Computed values

- Ga2PtNiZr8 (space group P422): vdW-DF3-opt2 calculated band gap 0.00 eV
- MnWO4 (space group Cmcm): DFT (PBEsol) (remark: not the ground state) calculated band gap 0.84 eV
- Al2TeSSe (space group Cc): optB88-vdW calculated band gap 2.60 eV
- Sc4RuCuAgGa (space group R3m), 1 + 1 superlattice: DFT (PBEsol) calculated band gap 0.00 eV
- InTlSb4 (space group P6/mmm), 2:2 superlattice: DFT (PBEsol) calculated band gap 0.00 eV
- SnAu (space group P6/mmm), 2 + 2 superlattice: r2SCAN-L calculated band gap 0.00 eV; vs measured: SnAu (B8_1, P63/mmc): band gap 0 eV (a metal, no gap)
- IrCoNb2Si2 (space group P-4m2), 2:2 superlattice: HSE06 hybrid DFT calculated band gap 1.27 eV
- AlZr3C (space group Pm-3m): HSE06 hybrid DFT calculated band gap 0.00 eV
- NbS2H, two-dimensional (2D) nanosheet, 2L, θ = 180°, S atop S: HSE03 calculated band gap 2.71 eV
- PtNiMo2 (space group P2/m), 2:2 superlattice: DFT (PBEsol) calculated band gap 0.00 eV
- TaTiMn4B2 (space group Amm2), 1 + 1 superlattice: mBEEF calculated band gap 0.00 eV
- AlHfTi6 (space group P-6m2), 1:1 superlattice: DFT (PBEsol) calculated band gap 0.00 eV
- NbSeS (space group P-3m1), 2:2 superlattice: r2SCAN+D3(BJ) calculated band gap 0.00 eV
- Ti6CN2 (space group P-31m): HISS calculated band gap 0.00 eV
- SnCoCuAg (space group Pmmm): DFT (PBEsol) calculated band gap 0.00 eV
- TiW (space group Pm-3m): r2SCAN meta-GGA calculated band gap 0.00 eV
- Sn4RbCs3Sb4 (space group Cm): LAK calculated band gap 0.43 eV
- FeCrSiGe (space group P4/mmm), 2:2 superlattice: DFT (PBEsol) calculated band gap 0.00 eV
- LaFeGe (space group P4/nmm): HSE06 hybrid DFT calculated band gap 0.00 eV
- Zr2Hf2C3S (space group Cmm2), 2:2 superlattice: mBEEF calculated band gap 0.00 eV
- Rh2IrCoMo2Ta2 (space group Pmmm), 1:1 superlattice: r2SCAN meta-GGA calculated band gap 0.00 eV
- AgRu4MoNbTi (space group P4mm), 2:2 superlattice: MS-PBEl calculated band gap 0.00 eV
- Cu2SiGeAs2Te2 (space group R3m), 2 + 2 superlattice: HSE06 hybrid DFT calculated band gap 0.00 eV
- PbSn2GaIr4 (space group P-6m2), 2:2 superlattice: DFT (PBEsol) calculated band gap 0.00 eV
- zinc-blende GaN (space group F-43m): HSE06 hybrid DFT calculated band gap 3.06 eV; vs measured: band gap 3.3 eV (cubic)
- SnAt2, two-dimensional (2D) nanosheet, 2L, θ = 180°, At atop At: sX-LDA calculated band gap 1.85 eV
- In2Ca2S5, two-dimensional (2D) nanosheet, 2L, θ = 180°, S atop S: r2SCAN+rVV10 calculated band gap 1.22 eV
- SnPb3O (space group Pm-3m): r2SCAN+rVV10 calculated band gap 0.00 eV
- ZnSnO3, sheet: HSE12s calculated band gap 0.48 eV
- HgNd (space group Pm-3m): HSE06 hybrid DFT calculated band gap 0.00 eV
- BaCuAs (space group Cmcm): HSE06 hybrid DFT calculated band gap 0.42 eV
- USbAsO6 (space group Cm), 1:1 superlattice: HSE06+D3(BJ) calculated band gap 2.94 eV